{"compound": "RuO2", "space_group": "P42/mnm", "system": "rutile-type structure, in shear on (110) along [001], other stresses relaxed", "method": "PBEsol", "true stress in shear at 21% strain [GPa]": 23.3, "true stress in shear at 24.5% strain [GPa]": 26.4}
{"compound": "cobalt monoaluminide (CoAl)", "space_group": "Pm-3m", "system": "sheared along [001] on the (110) plane with hydrostatic pressure held at 8 GPa, remaining stresses relaxed, stress and strain referenced to the hydrostatically compressed crystal", "method": "r2SCAN", "remark": "run without spin, though a magnetic state lies lower at the highest stress", "true stress in shear at 1.4% strain [GPa]": 2.57, "true stress in shear at 3.5% strain [GPa]": 6.37, "true stress in shear at 7% strain [GPa]": 12.4, "true stress in shear at 10.5% strain [GPa]": 17.6, "true stress in shear at 14% strain [GPa]": 22.0, "true stress in shear at 17.5% strain [GPa]": 25.4}
{"compound": "elemental ruthenium (Ru)", "space_group": "Fm-3m", "system": "shear plane (111), shear direction [-1-12], remaining stresses zero", "method": "r2SCAN", "remark": "past the first instability in r2SCAN", "true stress in shear at 28% strain [GPa]": 31.0}
{"compound": "indium monophosphide (InP)", "space_group": "P63mc", "system": "WZ, (0001)[1-100] shear loading, other σij = 0", "method": "PBEsol", "true stress in shear at 21% strain [GPa]": 4.44, "true stress in shear at 24.5% strain [GPa]": 4.76, "true stress in shear at 28% strain [GPa]": 4.95, "true stress in shear at 31.5% strain [GPa]": 4.92, "true stress in shear at 35% strain [GPa]": 4.58}
{"compound": "tantalum(IV) carbide (TaC)", "space_group": "Fm-3m", "system": "shear plane (110), shear direction [1-10], remaining stresses zero", "method": "r2SCAN", "true stress in shear at 1.4% strain [GPa]": 4.65, "true stress in shear at 3.5% strain [GPa]": 11.0, "true stress in shear at 7% strain [GPa]": 20.4}
{"compound": "zirconium(IV) oxide (ZrO2)", "space_group": "Pca21", "system": "polar orthorhombic, axes b < c < a, shear on the (001) plane along [010], other stress components relaxed", "method": "RPBE", "remark": "past the peak, where the crystal may have given way", "true stress in shear at 9.2% strain [GPa]": 5.26}
{"compound": "platinum dialuminide (PtAl2)", "space_group": "Fm-3m", "system": "fluorite structure, (001)[110] shear, other stress components relaxed", "method": "r2SCAN", "true stress in shear at 1.4% strain [GPa]": 0.71, "true stress in shear at 3.5% strain [GPa]": 1.69, "true stress in shear at 7% strain [GPa]": 3.46}
{"compound": "indium metal (In)", "space_group": "I4/mmm", "system": "bct structure, shear on the (011) plane in the [1-11] direction, remaining stresses relaxed to zero", "method": "RPBE", "remark": "in r2SCAN the structure is unstable, or nearly so, even before it's strained; so low a stress is rough, and there may be a later peak", "true stress in shear at 19.8% strain [GPa]": 0.46, "true stress in shear at 20.4% strain [GPa]": 0.46, "true stress in shear at 21% strain [GPa]": 0.45}
{"compound": "iridium monosilicide (IrSi)", "space_group": "Pnma", "system": "MnP-type, b < a < c, (100)[010] shear, all other stress components relaxed", "method": "PBEsol", "true stress in shear at 21% strain [GPa]": 11.2, "true stress in shear at 24.5% strain [GPa]": 11.2, "true stress in shear at 28% strain [GPa]": 9.90}
{"compound": "zinc telluride (ZnTe)", "space_group": "F-43m", "system": "shear plane (111), shear direction [11-2], remaining stresses zero", "method": "r2SCAN", "true stress in shear at 1.4% strain [GPa]": 0.27, "true stress in shear at 3.5% strain [GPa]": 0.65, "true stress in shear at 7% strain [GPa]": 1.22, "true stress in shear at 10.5% strain [GPa]": 1.72, "true stress in shear at 14% strain [GPa]": 2.12, "true stress in shear at 17.5% strain [GPa]": 2.45}
{"compound": "GaN", "space_group": "P63mc", "system": "ordered alloy with In on 1 of 4 Ga sites, wurtzite structure, neutral Ga3InN4 cell of symmetry P3m1, In fills whole (0001) planes, in shear on (10-10) along [-12-10], other stresses relaxed", "method": "r2SCAN", "true stress in shear at 21% strain [GPa]": 15.0, "true stress in shear at 24.5% strain [GPa]": 15.8, "true stress in shear at 28% strain [GPa]": 15.8, "true stress in shear at 29.8% strain [GPa]": 15.6, "true stress in shear at 31.5% strain [GPa]": 15.1}
{"compound": "gallium sesquioxide (Ga2O3)", "space_group": "R-3c", "system": "corundum structure, (0001)[1-100] shear, all other stress components relaxed", "method": "RPBE", "true stress in shear at 1.4% strain [GPa]": 0.84, "true stress in shear at 3.5% strain [GPa]": 2.05, "true stress in shear at 7% strain [GPa]": 3.84, "true stress in shear at 10.5% strain [GPa]": 5.16, "true stress in shear at 14% strain [GPa]": 5.82, "true stress in shear at 17.5% strain [GPa]": 5.89}